HfZrPtAl (F$\bar{4}$3m) (in the unit cell of HfZrNiAl) was studied in PBEsol, where its computed band gap E$_g$ equals 0.00 eV.
MoVSSe3 (No. 156) (+1% (0001) biaxial strain) was studied in r2SCAN+rVV10, where its computed band gap E$_g$ equals 0.00 eV.
Within vdW-DF2, Fe3Co4PtPd4 (Pmm2) (-1.5% biaxial strain in the (010) plane) is found to have a computed band gap E$_g$ of 0.00 eV.
double perovskite Ba$_2$ZnMoO$_6$ was studied in HSE06@PBE, where its computed band gap E$_g$ equals 4.14 eV.
LaTaO$_4$ (P$\bar{4}$m2) was studied in HSE06, where its computed band gap E$_g$ equals 3.52 eV.
NiCdSb3 (I4mm) (on the lattice of PtCdSb3) was studied in rVV10, where its computed band gap E$_g$ equals 0.00 eV.
Fe$_3$Co$_2$Mn (P$\bar{3}$m1) (under biaxial strain of +0.5% in the (0001) plane) was studied in PBEsol, where its computed band gap E$_g$ equals 0.00 eV.
ordered HgSe$_{0.75}$S$_{0.25}$ (P$\bar{4}$3m) (under biaxial strain of -2.4% in the (001) plane) was studied in PBE+D3(BJ), where its computed band gap E$_g$ equals 0.00 eV.
GePbCSn (P$\bar{4}$m2) (under biaxial strain of -0.8% in the (001) plane) was studied in PBE, where its computed band gap E$_g$ equals 0.00 eV.
Within PBEsol, KAuS5 (Ibam) is found to have a computed band gap E$_g$ of 1.71 eV.
Within PBE, LuNi$_5$ (P6/mmm) (shear strain of +1.12% between the [0001] and [11$\bar{2}$0] directions) is found to have a computed band gap E$_g$ of 0.00 eV.
Within HSE06@PBE, ordered Mg$_{0.5}$Zn$_{0.5}$Se (R$\bar{3}$m) (-1% [0001] uniaxial strain) is found to have a computed band gap E$_g$ of 1.09 eV.
Within r2SCAN+rVV10, GaBP$_2$ (P$\bar{4}$m2) is found to have a computed band gap E$_g$ of 0.65 eV.
CuSnO3 (R32) was studied in RPBE, where its computed band gap E$_g$ equals 0.00 eV.
ordered Sc$_{0.5}$Al$_{0.5}$N (Pna2$_1$) was studied in LDA, where its computed band gap E$_g$ equals 2.44 eV.
Mg$_2$CdGeO$_4$ (P4mm) (in the unit cell of Mg$_2$CdSnO$_4$) was studied in rev-vdW-DF2 (remark: doubtful: the gap is so narrow that the bands may be crossed or inverted), where its computed band gap E$_g$ equals 0.09 eV.
Within PBE, ordered CdS$_{0.75}$Te$_{0.25}$ (Amm2) is found to have a computed band gap E$_g$ of 0.23 eV.
Li$_2$TaNbO$_6$ (C2) was studied in HSE06@PBE, where its computed band gap E$_g$ equals 5.69 eV.
KLaSn2O6 (Amm2) was studied in HSE06@PBE, where its computed band gap E$_g$ equals 2.72 eV.
As measured, unstrained BN (hexagonal, P63/mmc) has a band gap of 6.0 eV. w-BN (P63mc) (-1% biaxial strain in the (10-10) plane) was studied in HSE06, where its computed band gap E$_g$ equals 6.52 eV.
Within PBEsol, AuLiZn$_2$ (Fm$\bar{3}$m) (in the unit cell of AuScZn$_2$) is found to have a computed band gap E$_g$ of 0.00 eV.
TiNb$_2$CN$_2$ (P3m1) (+2.4% [11$\bar{2}$0] uniaxial strain, lateral dimensions fixed) was studied in r²SCAN, where its computed band gap E$_g$ equals 0.00 eV.
Within r²SCAN, tetragonal SiS$_2$ (under biaxial strain of -0.75% in the (001) plane) is found to have a computed band gap E$_g$ of 3.50 eV.
Ga$_2$AlN$_2$P (P3m1) (under biaxial strain of +0.75% in the (0001) plane) was studied in r²SCAN, where its computed band gap E$_g$ equals 0.00 eV.